compound  case  theory  remark  result
Mo native oxide, modeled as a-MoO3 with 4.1 OH/nm²  reaction O-[C3H9Si]* + MoO2Cl2 → O-MoOCl2(O[C3H9Si])* at a full inhibitor layer of (dimethylamino)trimethylsilane (bound by SiMe3(NMe2) + H* → SiC3H9* + C2H7N; 2.7 per nm²), less one molecule per cell,, A = 1.46 nm² per cell  optB88-vdW//r²SCAN+rVV10  not checked against measurements; one patch of a glass that a learned potential made  reaction energy with the products still adsorbed, referenced to the separated reactants -0.13 eV
e + SiHClBr2 → Cl + SiHBr2+ + 2e (dissociative ionization, gas phase)  -  PBE0-D3(BJ)//ωB97X-D3(BJ)  not checked against measurements  thermodynamic threshold (T = 0 K) 12.22 eV